Hf2Zr2Nb3N7 (space group C2/m) was studied in DFT (PBEsol), where its lowest zone-center optical phonon frequency (negative if imaginary) equals -136.1 1/cm.
Within HSE06 hybrid DFT, the point defect Ni_Te[0] in Ni5InTe (space group P4/mmm) (28-atom host supercell) is found to have a total spin magnetic moment of the cell of 0.964 μB and a maximum local spin moment of 0.964 μB.